Calculated properties

When a substitutional phosphorus impurity at the boron site (P(B)) in hexagonal VB₂ (on 1 of 16 sublattice sites) is calculated with DFT (r2SCAN), the electronic density of states near the Fermi level (within about 0.4 eV) is 0.424 states/eV per atom.